DFT results

Sr$_2$Si$_2$S$_5$O (I4/mmm, #139) by SevenNet-l3i5 (machine-learned potential) -> Debye temperature Θ$_D$ from the average sound velocity 406.9 K
Mg5Se4Te (I-4m2) by rVV10 -> Debye temperature Θ$_D$ from the average sound velocity 234.1 K
MgTaNi$_2$ (P4/mmm, #123) by DFT (PBEsol) -> Debye temperature Θ$_D$ from the average sound velocity 329.5 K
CsTiTe$_2$ (C2/c, #15) by HSE06 hybrid DFT -> Debye temperature Θ$_D$ from the average sound velocity 108.3 K
Cs$_3$TlGa$_2$O$_6$ (C2/m, #12) by HSE06 hybrid DFT -> Debye temperature Θ$_D$ from the average sound velocity 267.8 K
Nb$_2$Ru$_2$CN (Imma, #74) by r2SCAN meta-GGA -> Debye temperature Θ$_D$ from the average sound velocity 609.0 K
Mg$_2$Al$_3$GaO$_8$ (R$\bar{3}$m, #166) by HSE06 hybrid DFT -> Debye temperature Θ$_D$ from the average sound velocity 784.1 K
KPbBr$_3$ (Cmcm, #63) by DFT (PBEsol) -> Debye temperature Θ$_D$ from the average sound velocity 121.0 K